{"formula": "CaHg(CO3)2", "sg": "R-3, no. 148", "xc": "G0W0 with the Bethe-Salpeter equation (from r²SCAN)", "remark": "estimated for the indirect exciton, with the direct one at 4.18 eV", "calculated optical band gap (G0W0-BSE) [eV]": 3.33}
{"formula": "gadolinium cobalt gallium boride (GdCo3GaB)", "sg": "P6/mmm, no. 191", "xc": "DFT-r2SCAN", "calculated bandgap [eV]": 0.0}
{"formula": "KPd2Se3", "sg": "P-3m1", "xc": "DFT-r2SCAN", "V/N [A^3/atom]": 26}
{"formula": "KGe3As3", "sg": "Pnma, no. 62", "xc": "DFT-r2SCAN", "ρ [g cm⁻³]": 4.24, "energy relative to competing phases [meV/atom]": 18, "E_coh [eV atom⁻¹]": 3.27}
{"formula": "Bi2Sn3Te6", "sg": "R-3m", "xc": "DFT-r2SCAN", "ΔH_f [eV atom⁻¹]": -0.3}
{"formula": "Al4GeO8", "sg": "C2/m, no. 12", "case": "Cu_i center", "xc": "r²SCAN, against HSE06's band edges", "E_C − E_D [eV]": 1.33, "acceptor ionization energy [eV]": 4.62, "ionization energy of the deepest defect level, measured from the nearer band edge [eV]": 1.66}
{"formula": "BiScS3", "sg": "Pnma", "case": "start: r²SCAN", "xc": "GW (G0W0@r²SCAN)", "calculated bandgap [eV]": 2.4}
{"formula": "NaIrSe2", "sg": "R-3m", "xc": "r²SCAN+rVV10", "V/N [A^3/atom]": 20}
{"formula": "LuTiO3", "sg": "Pnma", "xc": "r²SCAN+U", "bulk modulus B [GPa]": 189}
{"formula": "strontium titanium oxide (SrTi2O5)", "sg": "Pmmn, no. 59", "xc": "DFT-r2SCAN", "magnetization M [μ_B/atom]": 0.0}
{"formula": "intermetallic Y2Bi", "sg": "I4/mmm, no. 139", "case": "(001) slab", "xc": "DFT-r2SCAN", "adsorption energy of intact CH4 (r²SCAN) [eV]": -0.16}
{"formula": "Sc6GaTe3S2", "sg": "C2/m, no. 12", "case": "(10-1) slab", "xc": "r²SCAN+rVV10", "E_vac − E_F [eV]": 3.5}
{"formula": "Ag2ZnSiS4", "sg": "Pc", "xc": "DFT-r2SCAN", "r2SCAN high-frequency relative permittivity": 5.80}
{"formula": "AgHg8Zn3Se12", "sg": "P1", "xc": "r²SCAN+rVV10", "V/N [A^3/atom]": 27}
{"formula": "TaNbTe4", "sg": "P1", "xc": "r²SCAN+D4", "elastic shear modulus [GPa]": 24, "E-modulus [GPa]": 59}
{"formula": "gallium lead antimonide (GaPb2Sb)", "sg": "I-42d, no. 122", "case": "(001) slab", "xc": "r²SCAN+rVV10", "surface energy [J m-2]": 0.6}
{"formula": "calcium platinum iridium oxide (Ca2PtIrO6)", "sg": "C2/m, no. 12", "case": "neutral V_O center, O-rich limit", "xc": "DFT-r2SCAN", "E_form [eV]": 2.8}
{"formula": "zinc beryllium selenide (ZnBe2Se3)", "sg": "Cc, no. 9", "xc": "DFT-HSE06", "calculated direct band gap [eV]": 3.82, "calculated electronic band gap E_g with SOC included [eV]": 3.39, "ρ [g cm⁻³]": 4.69, "energy relative to competing phases [meV/atom]": 18}
{"formula": "hafnium tantalum carbide (HfTa2C)", "sg": "Cmmm, no. 65", "case": "(021) slab", "xc": "r²SCAN+rVV10", "E_vac − E_F [eV]": 4.4}
{"formula": "Cd2Zn2Te3Se", "sg": "C2, no. 5", "xc": "r²SCANh", "V/N [A^3/atom]": 30}
{"formula": "TcBe4Cd3Sn8P16", "sg": "I-4, no. 82", "xc": "DFT-r2SCAN", "remark": "the magnetic order is undecided", "highest magnetic moment on any atom [Bohr magnetons]": 0.20, "magnetization [T]": 0.01, "absolute spin polarisation at the Fermi level [%]": 16, "ferromagnetic stabilization energy relative to the lowest competing magnetic order [meV per magnetic atom]": -1}
{"formula": "calcium neodymium niobium oxide (Ca2NdNbO6)", "sg": "Pc, no. 7", "xc": "DFT-HSE06", "ρ [g cm⁻³]": 5.13, "energy relative to competing phases [meV/atom]": -4}
{"formula": "intermetallic Ta2Cu", "sg": "I4/mcm, no. 140", "case": "(100) slab", "xc": "DFT-r2SCAN", "E_vac − E_F [eV]": 3.7}
{"formula": "Ag2CdSiTe4", "sg": "I-4, no. 82", "xc": "DFT-r2SCAN", "ΔH_f [eV atom⁻¹]": -0.2}